monoclinic hafnium(IV) oxide [No. 14], C–S defect pair (CO–SO), charge -1, spin 1/2, on the O site with 4 Hf at a mean 2.20 Å and the O site with 3 Hf at a mean 2.08 Å, about C1 symmetry, nucleus: Hf with 6 O at 2.08 to 2.31 Å and 1 C at 2.17 Å, 2.17 Å from the atom with the most spin by HSE06 (remark: this charge is never the stable one) -> integrated spin magnetization in the atom's Voronoi volume 0.092 electrons, atomic s spin population ρs (PAW sphere) 0.005 electrons, p-orbital spin population in the atom's PAW sphere 0.008 electrons, d-orbital spin population in the atom's PAW sphere 0.074 electrons
indium monophosphide, O–Si defect pair (OP–SiIn), charge +1, spin 1/2, about Cs symmetry, nucleus: Si with 1 O at 1.62 Å and 3 P at 2.30 to 2.37 Å, part of the defect, 4.22 Å from the atom with the most spin by HSE06 (remark: this charge is never the stable one) -> integrated spin magnetization in the atom's Voronoi volume 0.012 electrons, atomic s spin population ρs (PAW sphere) 0.002 electrons, p-orbital spin population in the atom's PAW sphere 0.006 electrons
diamond cubic Si [Fd-3m], Ge on Si's site next to S on Si's site, charge +1, spin 1/2, about C3v symmetry, nucleus: Si with 4 Si at 2.35 to 2.36 Å, 3.87 Å from the atom with the most spin, mean of 6 alike by HSE06 -> integrated spin magnetization in the atom's Voronoi volume 0.006 electrons, atomic s spin population ρs (PAW sphere) 0.001 electrons, p-orbital spin population in the atom's PAW sphere 0.001 electrons
tetragonal hafnium(IV) silicate [No. 141], Ti–vacancy defect pair (TiHf–VSi), charge -1, spin 1/2, about C2v symmetry, nucleus: Hf with 8 O at 2.12 to 2.18 Å, 2.14 Å from the atom with the most spin by r2SCAN on HSE06 geometries -> integrated spin magnetization in the atom's Voronoi volume -0.016 electrons
zircon-type ZrSiO4, F–H defect pair (F_O–H_i), charge -1, spin 1/2, about C1 symmetry, nucleus: F with 1 Si at 1.96 Å, 1 H at 2.03 Å and 2 Zr at 2.25 to 2.30 Å, part of the defect, 2.3 Å from the atom with the most spin by r2SCAN on HSE06 geometries -> integrated spin magnetization in the atom's Voronoi volume 0.022 electrons
HfZrO4 [Pc], W on Hf's site next to Y on Hf's site, polar orthorhombic phase, Hf and Zr in alternate (001) planes, charge 0, spin 1/2, about C1 symmetry, nucleus: Zr with 7 O at 2.02 to 2.27 Å, 3.41 Å from the atom with the most spin by r2SCAN on HSE06 geometries -> integrated spin magnetization in the atom's Voronoi volume 0.010 electrons
germanium, Bi–S defect pair (BiGe–SGe), at the measured lattice, charge 0, spin 1/2, about Cs symmetry, nucleus: Ge with 3 Ge at 2.43 to 2.45 Å and 1 Bi at 2.72 Å, 6.18 Å from the atom with the most spin by r2SCAN on HSE06 geometries (remark: this charge is never the stable one; sensitive to the k-mesh) -> integrated spin magnetization in the atom's Voronoi volume 0.025 electrons
3C-SiC [F-43m], Zn on Si's site, 3C polytype, charge -1, spin 1/2, about C3v symmetry, nucleus: C with 3 Si at 1.82 to 1.84 Å and 1 Zn at 2.01 Å, 3.36 Å from the atom with the most spin, mean of 3 alike by r2SCAN on HSE06 geometries -> integrated spin magnetization in the atom's Voronoi volume 0.048 electrons
zinc-blende Si0.5Ge0.5, Ag on the Si site (AgSi), an ordered alloy, charge -1, spin 1, about C3v symmetry, nucleus: Si with 4 Ge at 2.37 to 2.41 Å, 3.9 Å from the atom with the most spin, mean of 3 alike by r2SCAN on HSE06 geometries (remark: the ground state is unsure) -> integrated spin magnetization in the atom's Voronoi volume 0.016 electrons
zinc-blende GaP [F-43m], N on P's site next to S on P's site, charge 0, spin 1/2, about Cs symmetry, nucleus: Ga with 1 N at 2.03 Å and 3 P at 2.37 to 2.40 Å, 3.33 Å from the atom with the most spin by PBEsol on HSE06 geometries (remark: this charge is never the stable one) -> integrated spin magnetization in the atom's Voronoi volume 0.045 electrons
rutile SnO2 [P42/mnm], N on O's site next to Zn on Sn's site, charge 0, spin 1/2, about C1 symmetry, nucleus: Sn with 6 O at 2.00 to 2.09 Å, 4.67 Å from the atom with the most spin by HSE06 -> integrated spin magnetization in the atom's Voronoi volume 0.000 electrons
monoclinic ZrO2 [P21/c], Sr on Zr's site next to Ta on Zr's site, charge -2, spin 1/2, about C1 symmetry, nucleus: Ta with 7 O at 1.95 to 2.27 Å, part of the defect and with the most spin by DD-PBE0 on HSE06 geometries -> integrated spin magnetization in the atom's Voronoi volume 0.618 electrons
magnesium monoxide, Al–Sc defect pair (AlMg–ScMg), charge +1, spin 1/2, about C2v symmetry, nucleus: Sc with 6 O at 2.13 to 2.20 Å, part of the defect and with the most spin by DD-PBE0 on HSE06 geometries -> integrated spin magnetization in the atom's Voronoi volume 0.720 electrons
zinc-blende GaAs [F-43m], Sn on Ga's site next to a vacancy of As, charge +1, spin 1/2, about Cs symmetry, nucleus: Ga with 4 As at 2.45 to 2.46 Å, 4.13 Å from the atom with the most spin, mean of 2 alike by PBEsol on HSE06 geometries (remark: this charge is never the stable one) -> integrated spin magnetization in the atom's Voronoi volume 0.025 electrons
rutile TiO2 [P42/mnm], W on Ti's site, charge 0, spin 1, about Cs symmetry, nucleus: Ti with 6 O at 1.99 to 2.06 Å, with the most spin by HSE06 -> integrated spin magnetization in the atom's Voronoi volume 0.750 electrons, atomic s spin population ρs (PAW sphere) 0.006 electrons, p-orbital spin population in the atom's PAW sphere 0.006 electrons, d-orbital spin population in the atom's PAW sphere 0.729 electrons
gallium mononitride, F–Mn defect pair (FN–MnGa), charge +2, spin 2, about Cs symmetry, nucleus: Mn with 3 N at 1.90 to 1.92 Å and 1 F at 2.29 Å, part of the defect and with the most spin by PBEsol on HSE06 geometries -> integrated spin magnetization in the atom's Voronoi volume 3.603 electrons
orthorhombic disilicon dinitride oxide [No. 36], C–C defect pair (CN–CN), charge 0, spin 1, about C1 symmetry, nucleus: Si with 1 O at 1.62 Å, 2 N at 1.72 to 1.73 Å and 1 C at 1.80 Å, 4.15 Å from the atom with the most spin by PBEsol on HSE06 geometries -> integrated spin magnetization in the atom's Voronoi volume 0.016 electrons
aluminium nitride, Ge–Hf defect pair (GeAl–HfAl), charge +1, spin 1/2, about C1 symmetry, nucleus: N with 2 Al at 1.87 to 1.88 Å, 1 Ge at 1.94 Å and 1 Hf at 2.05 Å, 1.94 Å from the atom with the most spin by r2SCAN on HSE06 geometries (remark: this charge is never the stable one) -> integrated spin magnetization in the atom's Voronoi volume 0.118 electrons
beta-gallium sesquioxide, Fe–H defect pair (Fe_Ga–H_i), charge 0, spin 2, on the Ga site with 6 O at a mean 2.00 Å, about C1 symmetry, nucleus: Fe with 6 O at 1.99 to 2.30 Å, part of the defect and with the most spin by DD-PBE0 on HSE06 geometries -> integrated spin magnetization in the atom's Voronoi volume 3.710 electrons
zinc monoxide, Ir on the Zn site (IrZn), charge +2, spin 1/2, about Cs symmetry, nucleus: Ir with 5 O at 1.92 to 2.07 Å, part of the defect and with the most spin by PBEsol on HSE06 geometries (remark: sensitive to the k-mesh) -> integrated spin magnetization in the atom's Voronoi volume 0.445 electrons
cubic diamond (carbon), Ge–O defect pair (GeC–OC), charge +1, spin 1/2, about Cs symmetry, nucleus: C with 3 C at 1.48 to 1.50 Å, with the most spin by r2SCAN on HSE06 geometries -> integrated spin magnetization in the atom's Voronoi volume 0.662 electrons
hexagonal lanthanum sesquioxide, F–vacancy defect pair (FO–VLa), charge -3, spin 1/2, on the O site with 4 La at a mean 2.39 Å, about Cs symmetry, nucleus: F with 3 La at 2.48 to 2.49 Å, part of the defect, 2.48 Å from the atom with the most spin by PBEsol on HSE06 geometries -> integrated spin magnetization in the atom's Voronoi volume 0.052 electrons
alpha-aluminum(III) oxide [No. 167], C–F defect pair (CO–FO), charge +1, spin 1, about C1 symmetry, nucleus: F with 2 Al at 1.87 to 1.97 Å, part of the defect, 2.74 Å from the atom with the most spin by HSE06 (remark: the ground state is unsure) -> integrated spin magnetization in the atom's Voronoi volume 0.002 electrons, p-orbital spin population in the atom's PAW sphere 0.002 electrons
cubic boron nitride, Mg–vacancy defect pair (MgB–VN), charge +1, spin 1/2, about C3v symmetry, nucleus: B with 4 N at 1.55 to 1.57 Å, 2.58 Å from the atom with the most spin, mean of 3 alike by HSE06 -> integrated spin magnetization in the atom's Voronoi volume 0.003 electrons, atomic s spin population ρs (PAW sphere) 0.001 electrons, p-orbital spin population in the atom's PAW sphere 0.002 electrons